According to r2SCAN, Zn at the (11-23)[1-100] symmetric tilt grain boundary of hcp Ru (0.83 nm² per solute atom) (remark: this method missed its lab check) has a solute segregation energy to the lowest-energy site from a substitutional site in bulk Ru (negative if bound) of -0.92 eV.